Computed values

LiCuBr2 [P-4m2], sheet, 2 layers; rSCAN; electron affinity 3.15 eV
Si5GeSn4 [R3m]; GFN1-xTB (tight binding); elastic constant C44 21.07 GPa; Poisson's ratio (Hill average) 0.343; Vickers hardness (empirical estimate) 3.545 GPa
monoclinic W$_{2}$S$_{3}$Se [Cm], sheet, 2L; PBEsol (remark: doubtful); mean electron mass 0.50 electron masses
monoclinic SiGe$_{3}$O$_{8}$ [P2]; r2SCAN; energy of formation -2.07 eV per atom